Calculated properties

Formula & Space group & Case & Method & Result \\
\hline
sillimanite (Al$_2$SiO$_5$) & Pnma & Pt$_{Al}$ center (6-fold site), 1 in 8 & GGA-PBEsol & ΔE$_{sub}$ 8.36 eV \\
In$_5$P$_4$Sb(010) surface & Imm2 & 10.6 Å film & sX-LDA & ionization energy 4.95 eV \\
strontium zirconium tantalum oxide Sr$_2$ZrTaO$_6$ & P$\bar{1}$ & v$_{O}^{0}$ center (site 3 of 3), 30-atom cell, from the pure elements & r²SCAN & ΔE$_f$ 6.86 eV \\
Ti$_3$Rh$_4$Ni intermetallic & P4/mmm & - & r²SCAN & unit-cell edge length a 4.201 angstrom; lattice parameter c 6.387 angstrom; ρ 9.043 g/cc; mean nearest-neighbor separation 2.623 angstrom; average distance between Ni and its 12 nearest neighbours 2.771 angstrom \\
hafnium indium telluride Hf$_4$InTe$_8$ & R$\bar{3}$m & Te$_{i}^{0}$ center, 52-atom cell, from the pure elements & r2SCAN+rVV10 & ΔE$_f$ 1.38 eV \\
hafnium palladium silicide HfPdSi & Pnma & Nb$_{Hf}$ center, 1 in 8 & r²SCAN & unit-cell edge length a 6.536 angstrom; b lattice parameter 3.868 angstrom; lattice parameter c 7.543 angstrom; average nearest-neighbor distance at the 15-coordinate dopant site 3.015 angstrom; ΔV$_{atom}$/V$_{atom}$ -0.802 % \\
Mn2RhSe4 & P1 & neutral Se vacancy (next to 4 Mn and 1 Rh), 35-atom cell, from the pure elements & PET-OMat-S (machine-learned potential) & ΔE$_f$ 1.66 eV \\
Sc3CoCu2 & P4/mmm & - & PET-OMat-S (machine-learned potential) & elastic tensor component C$_{44}$ 50.02 GPa; VRH Poisson's ratio 0.318; isotropic aggregate V$_P$ 5.280 km/s; S-wave velocity of the polycrystalline material 2.730 km/s; elastic Debye temperature θ$_D$ 357.3 K \\